- 2H-phase WSe2 (P63/mmc) with 1% Te-for-Se substitution (dopant concentration 3.2×10²⁰ cm⁻³), layered bulk, neutral dopants in a periodic supercell, undoped r2SCAN+rVV10 lattice parameters, without SOC: LAK on r²SCAN+rVV10 geometries (remark: not checked against measurements) CB group velocity divided by that of the pristine host, corrected for supercell folding and taken at the level one electron per impurity atom would reach 1.01, spectral weight retained by the unfolded CB at the energy that one electron per dopant would fill it to 99 %, Te character of the conduction band at the Fermi level corresponding to one electron per dopant 0.6 %, host CB weight on the substitution site before doping (at E_F for one electron per dopant) 0.4 %
- F-modified Al(111) (4.8 F nm⁻² added to the bare surface), recoil ejection of AlF from the surface, kick along the outward normal to the group AlF as a whole with ligands that it shared with its neighbours, which has 8 Al-Al and 1 F-Al bonds to the surface and whose Al lies 4.36 Å below the highest atom, 0.83 nm² cell at 0 K: RPBE on r²SCAN geometries (remark: the same calculation in r2SCAN missed its lab check on differences between elements' cohesive energies) unrelaxed binding energy of AlF (cost of removal as a neutral unit, all atoms fixed) 4.03 eV
- interstitial O defect in the near-interface region of an amorphous SiO2/monolayer MoS2 stack, in a-SiO2, 7.8 Å from interface 2, nearest neighbours 1 O + 1 Si (q = 0) and 2 Si (q = -2): HSE06+D3(BJ) (remark: one site in one model; this method missed its lab check) Fermi contact coupling of 17O at the atom carrying the most spin, charge state -1 -59.2 MHz
- pristine Ru(10-10), recoil ejection of Ru from the surface, kick 50° from the outward normal at a random open azimuth to the outermost Ru, which has 8 Ru–Ru bonds to the surface, 0.92 nm² cell at 0 K: RPBE on r²SCAN geometries (remark: the same calculation in r2SCAN missed its lab check on differences between elements' cohesive energies) ΔE for removal of neutral Ru to infinity (all atoms frozen) 7.13 eV
- amorphous In-Ga-Zn oxide (In:Ga:Zn = 2:3:1), O atom (neighbours Ga at 1.79 Å (which has 4 O), In at 2.06 Å (6 O)), defect-free, quenched sample 2, 1 eV broadening, energy scale calibrated to ZnO's measured peak: LAK with a full core hole on r²SCAN geometries (remark: not checked against measurements; a learned potential made the glass) maximum cross-section σ_max of the 1st of 3 O K-edge absorption peaks 1.00 Mb, absolute height of the 2nd of 3 peaks in the oxygen K-edge absorption spectrum 0.73 Mb, O K-edge XAS peak height (absolute cross section, 3rd of 3 peaks) 0.29 Mb
- monoclinic indium gallium zinc oxide (space group No. 10), vacancy–W defect pair (VZn–WIn), cation-ordered model, 6-fold O-coordinated In site, mean neighbour distance 2.19 Å, spin moment 1 μB at charge +2 and 0 μB at charge +1: DD-r²SCAN + one-dimensional multiphonon theory with HSE06 coupling (remark: the carrier changes its orbital on the way; from an extrapolated curve; such values missed their lab check badly, and real capture can be far faster) hole-capture cross section of the +1 charge state at 300 K, direct multiphonon process 2.4e-18 cm²
- rutile SnO2 (space group P42/mnm), Ga on Sn's site next to a vacancy of O, charge +2, spin 1/2, about Cs symmetry, nucleus: Sn with 6 O at 2.05 to 2.11 Å, 4.7 Å from the atom with the most spin, mean of 2 alike: hybrid DFT (HSE06) (remark: the isotropic part lacks core polarization) A(¹¹⁹Sn) principal value (smallest in magnitude) 16.9 MHz, principal ¹¹⁹Sn hyperfine coupling constant of intermediate magnitude 21.1 MHz, principal ¹¹⁹Sn hyperfine coupling constant of largest magnitude 21.2 MHz
- amorphous HfO2 on amorphous InGa3Zn2O8, Hf atom (bonded to 6 O at 2.02 to 2.32 Å and 2 F at 2.14 to 2.50 Å; bonded to the added F; 0.2 Å into the amorphous HfO2 from the interface) at an O vacancy with added 2 F (charge 0; 0.2 Å into the amorphous HfO2 from the interface) in a stack: HSE06 ΔSCF (remark: atoms' shifts narrowly missed their lab check; one small model of the interface; includes a wider rearrangement of the stack; a lower structure may be missing; the frozen core made Hf's shifts 21% too large in test molecules) Hf 4f chemical shift relative to the same atom in the absence of the defect 0.49 eV
- amorphous In-Ga mixed oxide with a molar In-to-Ga ratio of 2:1, O atom (neighbours In at 2.09 Å (which has 6 O), In at 2.19 Å (6 O), In at 2.20 Å (6 O), In at 2.30 Å (5 O); 2.88 Å from the defect) at an O vacancy (charge +2; the missing O was bonded to 4 In; nearest metals In at 1.8 Å, In at 2.3 Å, In at 2.5 Å, In at 2.8 Å and Ga at 3.5 Å), spectral broadening 1 eV, measured ZnO peak used as the energy calibration standard: LAK with a full core hole on r²SCAN geometries (remark: such values missed their lab check; a learned potential made the glass; includes a lasting rearrangement of the glass) oxygen K-edge XAS onset (0.25 Mb cross-section threshold) 531.53 eV, absorption-weighted mean photon energy ⟨E⟩ at the O K edge from 528 to 548 eV 538.43 eV, O K-edge XANES peak energy (peak 1 of 3) 533.8 eV, absorption peak position E_peak at the O K edge (peak 2 of 3) 537.2 eV, E_peak (O K-edge absorption, peak 3 of 3) 546.7 eV
- water-induced Si–H scission in the Si model cluster Si(SiH3)3-H under aqueous conditions, direct mechanism in pure water, no adduct, 6 extra explicit H2O: r²SCAN-D4/SMD//B3LYP-D4 (remark: this method missed its lab check) Gibbs free energy barrier at 25 °C (largest rise from the reactants or any preceding minimum) 127.9 kJ mol⁻¹, log10 of the reaction rate per bond in 1/s from the Eyring equation for pure water at 25 °C -9.6
- hydroxylated α-cristobalite SiO2(101) (single silanols, 4.9 OH/nm²), reaction O-Si(SiCl3)Cl(OH)* + H2O → O-Si(SiCl3)(OH)2* + HCl (co-reactant's ligand exchange; following O-H* + Si2Cl6 → O-Si(SiCl3)Cl2* + HCl and then O-Si(SiCl3)Cl2* + H2O → O-Si(SiCl3)Cl(OH)* + HCl; the grafted Si is bonded to one O of the surface; SiCl3 = trichlorosilyl), cell area 1.63 nm²: r²SCAN+rVV10 (remark: this method missed its lab check on barriers; a higher saddle may lie on the way; a lower path may exist) E_a (from the adsorbed state) 1.13 eV, energy of the activated complex with the isolated reactants taken as zero 0.34 eV, back-reaction barrier from the surface-bound products 0.83 eV
- (0001) face of wurtzite-structure ZnO after hydroxylation, carrying 5.6 OH bridges per nm², Zn atom (in HOZn; bonded to O, and to 2 O of the surface) of the adsorbed product of the step O-ZnMe* + H2O → O-Zn(OH)* + CH4 (earlier: ZnMe2 binds at O-H and loses Me as CH4), θ = 0.92 nm⁻²: r²SCAN+rVV10 (remark: the slab has an unscreened polarization field; the product may have lower forms) d(Zn–O) 1.94 Å, shortest Zn–O_surf bond distance 1.85 Å, maximum bond length r_max(Zn–O_surf) 1.92 Å, vertical position with respect to the top non-H surface atom prior to adsorption 0.7 Å
- orthorhombic disilicon dinitride oxide (space group No. 36), sinoite-type structure with c < b < a, uniaxial tensile loading along [100], all other stress components relaxed to zero: DFT (r2SCAN) minimum eigenvalue of the acoustic tensor at 20% tensile strain 51.5 GPa, minimum eigenvalue of the acoustic tensor at 27.5% tensile strain 30.1 GPa
- gaseous Rh(PF3)2, name: bis(trifluorophosphine)rhodium: binary-encounter-Bethe (BEB) theory on G0W0 levels//ωB97X-D3(BJ) (remark: not checked against measurements) electron-impact ionisation rate coefficient for Maxwellian electrons at kT = 2 eV 6.4e-16 m³/s, electron-impact ionisation rate coefficient for Maxwellian electrons at kT = 3 eV 4.1e-15 m³/s, electron-impact ionisation rate coefficient for Maxwellian electrons at kT = 5 eV 2.3e-14 m³/s, electron-impact ionisation rate coefficient for Maxwellian electrons at kT = 10 eV 1.1e-13 m³/s
- formation of [MnI(H2O)5]⁺ from [Mn(H2O)6]²⁺ and I⁻ in water with loss of H2O: r²SCAN-D4/SMD//B3LYP-D4 with 12 explicit outer waters (remark: the same calculation in ωB97M-V/SMD missed its lab check; the method's mean absolute error on like measurements is 2.9 log units) lg K for complex formation at 25 °C -1.3
- amorphous Ga-Zn oxide (Ga:Zn = 1:1), Zn atom (bonded to 4 O; 2.47 Å from the defect) at interstitial H (charge -1; as a hydroxyl; nearest metals Ga at 2.4 Å, Zn at 2.5 Å, Zn at 2.5 Å, Ga at 2.8 Å and Ga at 3.0 Å): HSE06 on r²SCAN geometries (remark: such values missed their lab check; a learned potential made the glass; metals trap two of the electrons) C_Q(⁶⁷Zn) -21.6 MHz
- m-zirconium(IV) oxide, Ti–N defect pair (TiZr–NO), charge 0, spin 1/2, on the O site with 3 Zr at a mean 2.09 Å, about C1 symmetry, nucleus: O with 3 Zr at 2.03 to 2.18 Å, 2.82 Å from the atom with the most spin: DD-PBE0 on HSE06 geometries (remark: this charge is never the stable one) ¹⁷O A_iso -8.64 MHz, ¹⁷O anisotropic hfi parameter (A∥ − a)/2 -4.90 MHz, net unpaired spin inside the atomic Voronoi polyhedron 0.029 electrons
- elementary reaction cyclo[CH2CH2CH2CH2CH]_ads → cyclo[CH2CH2CH2CHCH]_ads + H_ads over Al/Cu-terminated eta2-CuAl(001) (axis setting b < c < a): optB88-vdW//rev-vdW-DF2 (remark: not checked against measurements) reaction energy relative to isolated adsorbed species, without coadsorbate interactions 0.06 eV
- amorphous In-Ga-Zn-O (In:Ga:Zn = 1:3:6), O atom (neighbours Zn at 1.97 Å (which has 4 O), Ga at 2.02 Å (5 O), Zn at 2.10 Å (5 O), In at 2.16 Å (6 O)), defect-free quenched configuration #5, spectral broadening 1 eV, measured ZnO peak used as the energy calibration standard: r²SCAN with a full core hole (remark: not checked against measurements; a learned potential made the glass) maximum cross-section σ_max of the 1st of 2 O K-edge absorption peaks 0.94 Mb, absolute height of the 2nd of 2 peaks in the oxygen K-edge absorption spectrum 0.78 Mb
- Si3Ge in the P-4m2 structure with 3.12% substitution of Ge by Tl (3.8×10²⁰ cm⁻³), ordered alloy phase, periodic dopants in the neutral charge state, undoped r2SCAN lattice vectors, spin-orbit effects omitted: HSE06 on r²SCAN geometries (remark: this method missed its lab check) hole optical effective mass along c from the rigid bands of the pristine host at equal carrier density 0.329 m_0, optical effective mass in the plane normal to c of the pure host with the Fermi level rigidly shifted to give the same hole density 0.333 m_0
- wurtzite AlN (space group P63mc), Ga on Al's site next to a vacancy of N, charge -2, spin 1/2, about Cs symmetry, nucleus: Al with 4 N at 1.86 to 1.90 Å, 5.25 Å from the atom with the most spin, mean of 2 alike: r²SCAN on HSE06 geometries (remark: the isotropic part lacks core polarization) ²⁷Al isotropic hyperfine coupling constant 27.8 MHz, axial part b of the aluminum-27 hyperfine interaction (A∥ = A_iso + 2b) 1.69 MHz
- aluminium antimonide, Pt at an interstitial site (Pt(i)): r²SCAN+rVV10 with HSE06 band edges (remark: a lower state may be missing) zero-phonon line for hole capture in charge state -2 1.40 eV, d_FC (hole capture, initial charge state -2) 0.16 eV, mean phonon energy of the q → q + 1 hole-capture transition with q = -2 32 meV, classical barrier for nonradiative hole capture in charge state -2 2.39 eV, 300 K emission peak width (FWHM) for capture of a VBM hole by the -2 charge state 0.23 eV
- tetragonal titanium monoaluminide (space group No. 123), L1₀ structure, shear on the (001) plane in the [110] direction, all other stress components relaxed: DFT (r2SCAN) (remark: run without spin, though a magnetic state lies lower at the highest stress) normal strain ε_n across the shear plane at γ = 1.4% 0.0 %, normal strain ε_n across the shear plane at γ = 3.5% 0.2 %, normal strain ε_n across the shear plane at γ = 7% 0.8 %, normal strain ε_n across the shear plane at γ = 10.5% 1.7 %, normal strain ε_n across the shear plane at γ = 14% 3.0 %, normal strain ε_n across the shear plane at γ = 17.5% 4.5 %
- normal Al-O bond close to the amorphous Al2O3/SnO(001) interface, 0.4 Å into the amorphous Al2O3 from interface 1, total charge 0, reaction: Al-O + HF → Al-F + H-O: r²SCAN+rVV10 (remark: one path at one site in one model; the bonds that change differ from those named; an end point may not be fully relaxed; may include a change elsewhere in the stack; more than one step, with one saddle converged; the path dips below its start; HSE06 and r2SCAN have different tops; only H's modes are counted; not checked against measurements) vibrational zero-point term in the forward activation barrier for ¹H -0.124 eV, zero-point energy correction to the forward activation energy, with deuterium -0.088 eV, ΔZPE of the reverse barrier with hydrogen -0.149 eV, zero-point energy correction to the reverse barrier for deuterium -0.106 eV, ΔZPE of reaction for H 0.025 eV, ZPE correction to the reaction energy (D) 0.018 eV